Calculations on AuCuIn [No. 63] ((001) in-plane biaxial strain of +2%) with DFT-PBE yield a volume of 18.0 Å³/atom.